DFT results

We ran LDA on monoclinic Hf0.75Zr0.25O2 (P21/c) with uncompensated O vacancies on 1.56% of O sites (stress-free, one quasi-random Hf24Zr8O63 cell) (remark: not checked against measurements) and found that its mean static k value at fixed strain is 18.0, its mean high-frequency relative permittivity is 5.26, its smallest principal component of the clamped static dielectric tensor is 14.5, its median principal value of the static relative permittivity tensor, constant strain is 18.6 and its largest principal static dielectric constant at fixed strain is 20.8. When rutile TiO2 codoped with 1 Be_Ti and 2 F_O per 8 f.u. (lowest arrangement found, stress-free, space group Cm, the ideal rutile cell's axes a ≤ b, single domain at 0 K and fixed strain) is calculated with r2SCAN+rVV10 with PBEsol's Born charges and ε∞ (remark: this method missed its lab check; the cell is polar, so this may be a frozen ferroelectric's response; undoped rutile TiO2 comes out much too soft), the mean static dielectric constant ε0 is 79.0, the static relative permittivity along the a axis is 82.1, the static dielectric tensor component εbb is 66.4 and the static dielectric tensor component εcc is 88.3. When anatase TiO2 with 1 Sc for Ti and 1 V for Ti in 16 formula units (lowest arrangement found, stress-free, space group P1, the ideal anatase cell's axes a ≤ b, single domain at 0 K and fixed strain) is calculated with r2SCAN+rVV10 with PBEsol's Born charges and ε∞ (remark: this method missed its lab check; the cell is polar, so this may be a frozen ferroelectric's response), the mean static dielectric constant ε0 is 47.0, the static relative permittivity along the a axis is 60.0, the static dielectric tensor component εbb is 52.2 and the static dielectric tensor component εcc is 29.0. We ran PBEsol on tetragonal (P42/nmc) Hf0.5Zr0.5O2 co-doped with Y on 6.25% and Ce on 3.12% of the cation sites, with compensating vacancies on 1.56% of the O sites (stress-free, one quasi-random Zr15Hf14Y2CeO63 cell) (remark: the same calculation in r2SCAN+rVV10 missed its lab check) and found that its mean static k value at fixed strain is 45.9, its smallest principal component of the clamped static dielectric tensor is 23.8, its median principal value of the static relative permittivity tensor, constant strain is 48.2 and its largest principal static dielectric constant at fixed strain is 65.8. When polar orthorhombic (Pca21) Hf0.5Zr0.5O2 with Sc on 6.25% of the cation sites and compensating vacancies on 1.56% of the O sites ((001) film at -3% biaxial strain, one quasi-random Hf15Zr15Sc2O63 cell) is calculated with LDA (remark: not checked against measurements), the mean static k value at fixed strain is 21.5, the through-thickness static dielectric constant at fixed strain is 24.2, the mean high-frequency relative permittivity is 5.31, the clamped static relative permittivity along a (long axis) is 18.3, the low-frequency dielectric constant along [010], clamped cell is 21.9 and the static dielectric constant parallel to the polarization axis c at constant strain is 24.2. We ran r2SCAN+rVV10 on Ti-doped monoclinic Hf0.5Zr0.5O2 (P21/c) with 6.25% of cation sites substituted (clamped to the polar phase's (111) plane at 0% biaxial strain, in its own lowest orientation, one quasi-random Hf15Zr15Ti2O64 cell) (remark: not checked against measurements; the monoclinic phase is strongly distorted) and found that its mean static k value at fixed strain is 26.1, its clamped out-of-plane static permittivity, long axis ≈55° and twofold axis ≈55° from the film normal, normal within its acute angle is 22.1, its mean high-frequency relative permittivity is 4.81, its smallest principal component of the clamped static dielectric tensor is 16.8, its median principal value of the static relative permittivity tensor, constant strain is 24.9 and its largest principal static dielectric constant at fixed strain is 36.7. When the polar Pca2₁ phase of ZrO2 with 12.5 cat.% La and compensating vacancies on 3.12% of O sites, the La filling adjacent cation planes perpendicular to b in turn (stress-free, Zr28La4O62 cell) is calculated with PBEsol (remark: linear only in small fields), the mean static k value at fixed strain is 31.1, the clamped static relative permittivity along a (long axis) is 27.2, the low-frequency dielectric constant along [010], clamped cell is 29.1 and the static dielectric constant parallel to the polarization axis c at constant strain is 36.9. When ZrO2 in the polar orthorhombic Pca2_1 structure with Y replacing 6.25% of the cations and O vacancies on 1.56% (compensating) and 3.12% (uncompensated) of the O sites (stress-free, one quasi-random Zr30Y2O61 cell) is calculated with r2SCAN+rVV10 (remark: not checked against measurements), the mean static k value at fixed strain is 25.7, the mean high-frequency relative permittivity is 5.39, the clamped static relative permittivity along a (long axis) is 21.8, the low-frequency dielectric constant along [010], clamped cell is 26.7 and the static dielectric constant parallel to the polarization axis c at constant strain is 28.5. We ran r2SCAN on polar orthorhombic (Pca21) ZrO2 with Gd on 3.12% of the cation sites, Sc on 3.12% of the cation sites and compensating vacancies on 1.56% of the O sites (stress-free, one quasi-random Zr30GdScO63 cell) and found that its mean static k value at fixed strain is 25.7, its clamped static relative permittivity along a (long axis) is 21.6, its low-frequency dielectric constant along [010], clamped cell is 27.4 and its static dielectric constant parallel to the polarization axis c at constant strain is 28.2. We ran r2SCAN+rVV10 on vacancy-compensated La-doped ZrO2 (monoclinic, P21/c) with 6.25% La on cation sites and 1.56% vacancies on O sites (clamped to the polar phase's (001) plane at -3% biaxial strain, in its own lowest orientation, one quasi-random Zr30La2O63 cell) (remark: not checked against measurements) and found that its mean static k value at fixed strain is 19.5, its static κ normal to the film at fixed strain, long axis out-of-plane, 2-fold axis in-plane is 17.5, its mean high-frequency relative permittivity is 4.93, its smallest principal component of the clamped static dielectric tensor is 17.2, its median principal value of the static relative permittivity tensor, constant strain is 20.1 and its largest principal static dielectric constant at fixed strain is 21.1. We ran r2SCAN+rVV10 with PBEsol's Born charges and ε∞ on rock-salt MgO with 8 Sr for Mg in 16 formula units (one quasi-random cell, stress-free, space group P1, pseudocubic axes a ≤ b ≤ c, single domain at 0 K and fixed strain) (remark: this method missed its lab check; r2SCAN+rVV10 misses the rise in permittivity seen in real (Be,Mg)O films) and found that its mean static dielectric constant ε0 is 13.6, its static relative permittivity along the a axis is 12.7, its static dielectric tensor component εbb is 14.8 and its static dielectric tensor component εcc is 13.1. We ran r2SCAN+rVV10 on Sr-substituted polar orthorhombic Hf0.5Zr0.5O2 with Sr on 3.12% of cation sites and 1.56% of the O sites vacant to compensate it ((111) film at 0% biaxial strain, one quasi-random Zr16Hf15SrO63 cell) (remark: not checked against measurements) and found that its mean static k value at fixed strain is 23.1, its through-thickness static dielectric constant at fixed strain is 23.4, its mean high-frequency relative permittivity is 4.84, its clamped static relative permittivity along a (long axis) is 20.3, its low-frequency dielectric constant along [010], clamped cell is 24.4 and its static dielectric constant parallel to the polarization axis c at constant strain is 24.8. We ran r2SCAN+rVV10 on polar orthorhombic (Pca21) HfO2 with Ce on 6.25% of the cation sites ((111) film at -1% biaxial strain, one quasi-random Hf30Ce2O64 cell) (remark: not checked against measurements) and found that its mean static k value at fixed strain is 21.6, its through-thickness static dielectric constant at fixed strain is 22.4, its mean high-frequency relative permittivity is 4.88, its clamped static relative permittivity along a (long axis) is 19.2, its low-frequency dielectric constant along [010], clamped cell is 23.1 and its static dielectric constant parallel to the polarization axis c at constant strain is 22.4. We ran r2SCAN on monoclinic (P21/c) Hf0.5Zr0.5O2 with B on 6.25% of the cation sites and compensating vacancies on 1.56% of the O sites (stress-free, one quasi-random Hf15Zr15B2O63 cell) and found that its mean static k value at fixed strain is 18.0, its smallest principal component of the clamped static dielectric tensor is 15.5, its median principal value of the static relative permittivity tensor, constant strain is 18.6 and its largest principal static dielectric constant at fixed strain is 19.8. We ran LDA on Ba-doped SrTiO3 perovskite (3 Ba replacing Sr per 4 f.u.) (lowest arrangement found, (001) film clamped to the lattice of LaNiO3, space group P4mm, pseudocubic axes a ≤ b, single domain at 0 K and fixed strain) (remark: the same calculation in r2SCAN+rVV10 missed its lab check; for one orientation of the dopants; the cell is polar, so this may be a frozen ferroelectric's response; omits the quantum motion that keeps real SrTiO3 non-polar) and found that its mean static dielectric constant ε0 is 34.8, its static εr perpendicular to the film surface is 19.1, its static relative permittivity along the a axis is 42.7, its static dielectric tensor component εbb is 42.7 and its static dielectric tensor component εcc is 19.1. We ran LDA on vacancy-compensated Ba-doped HfO2 (monoclinic, P21/c) with 3.12% Ba on cation sites and 1.56% vacancies on O sites (clamped to the polar phase's (111) plane at -2% biaxial strain, in its own lowest orientation, one quasi-random Hf31BaO63 cell) (remark: not checked against measurements; the monoclinic phase is strongly distorted) and found that its mean static k value at fixed strain is 25.0, its clamped out-of-plane static permittivity, long axis ≈55° and twofold axis ≈55° from the film normal, normal within its acute angle is 28.9, its mean high-frequency relative permittivity is 4.97, its smallest principal component of the clamped static dielectric tensor is 19.7, its median principal value of the static relative permittivity tensor, constant strain is 22.1 and its largest principal static dielectric constant at fixed strain is 33.0. When polar orthorhombic (Pca21) Hf0.5Zr0.5O2 with Sn on 6.25% of the cation sites ((111) film at 0% biaxial strain, one quasi-random Hf15Zr15Sn2O64 cell) is calculated with PBEsol (remark: not checked against measurements), the mean static k value at fixed strain is 24.1, the through-thickness static dielectric constant at fixed strain is 23.7, the mean high-frequency relative permittivity is 5.32, the clamped static relative permittivity along a (long axis) is 20.9, the low-frequency dielectric constant along [010], clamped cell is 26.2 and the static dielectric constant parallel to the polarization axis c at constant strain is 25.2. When tetragonal (P42/nmc) HfO2 with Sr on 3.12% of the cation sites and compensating vacancies on 1.56% of the O sites (stress-free, one quasi-random Hf31SrO63 cell) is calculated with PBEsol (remark: the same calculation in r2SCAN+rVV10 missed its lab check; the tetragonal cell is distorted, and is tetragonal only on average), the mean static k value at fixed strain is 29.0, the smallest principal component of the clamped static dielectric tensor is 23.5, the median principal value of the static relative permittivity tensor, constant strain is 30.7 and the largest principal static dielectric constant at fixed strain is 32.8. When monoclinic (P21/c) ZrO2 with La on 6.25% of the cation sites and Mo on 3.12% of the cation sites (stress-free, one quasi-random Zr29La2MoO64 cell) is calculated with r2SCAN+rVV10, the mean static k value at fixed strain is 21.5, the smallest principal component of the clamped static dielectric tensor is 17.1, the median principal value of the static relative permittivity tensor, constant strain is 22.7 and the largest principal static dielectric constant at fixed strain is 24.6. We ran LDA on ZrO2, tetragonal, S.G. P42/nmc (stress-free) (remark: the same calculation in r2SCAN+rVV10 missed its lab check) and found that its mean static k value at fixed strain is 40.2, its smallest principal component of the clamped static dielectric tensor is 20.1, its median principal value of the static relative permittivity tensor, constant strain is 49.8 and its largest principal static dielectric constant at fixed strain is 50.6. We ran LDA on Ta-doped t-ZrO2 (P42/nmc) with 12.5% of cation sites substituted and 3.12% of cation sites vacant for charge compensation (stress-free, one quasi-random Zr27Ta4O64 cell) (remark: the same calculation in r2SCAN+rVV10 missed its lab check; the tetragonal cell is distorted, and is tetragonal only on average) and found that its mean static k value at fixed strain is 37.2, its smallest principal component of the clamped static dielectric tensor is 25.0, its median principal value of the static relative permittivity tensor, constant strain is 41.6 and its largest principal static dielectric constant at fixed strain is 44.9. We ran r2SCAN+rVV10 with PBEsol's Born charges and ε∞ on the Ruddlesden–Popper (RP) compound Ca3Ti2O7 ((001) film at 0% biaxial strain, space group Cmc21, the ideal Ruddlesden-Popper cell's axes a ≤ b, single domain at 0 K and fixed strain) (remark: this method missed its lab check; the cell is polar, so this may be a frozen ferroelectric's response) and found that its mean static dielectric constant ε0 is 74.5, its static εr perpendicular to the film surface is 25.9, its static relative permittivity along the a axis is 98.8, its static dielectric tensor component εbb is 98.8 and its static dielectric tensor component εcc is 25.9. We ran LDA on tetragonal (P42/nmc) HfO2 with Er on 12.5% of the cation sites and compensating vacancies on 3.12% of the O sites (stress-free, one quasi-random Hf28Er4O62 cell) (remark: the same calculation in r2SCAN+rVV10 missed its lab check; the tetragonal cell is distorted, and is tetragonal only on average) and found that its mean static k value at fixed strain is 31.7, its smallest principal component of the clamped static dielectric tensor is 29.4, its median principal value of the static relative permittivity tensor, constant strain is 31.3 and its largest principal static dielectric constant at fixed strain is 34.5. We ran r2SCAN on polar orthorhombic (Pca21) HfO2 with Si on 6.25% of the cation sites ((111) film at -2% biaxial strain, one quasi-random Hf30Si2O64 cell) (remark: not checked against measurements) and found that its mean static k value at fixed strain is 23.7, its through-thickness static dielectric constant at fixed strain is 25.2, its mean high-frequency relative permittivity is 4.62, its clamped static relative permittivity along a (long axis) is 18.3, its low-frequency dielectric constant along [010], clamped cell is 24.8 and its static dielectric constant parallel to the polarization axis c at constant strain is 28.1.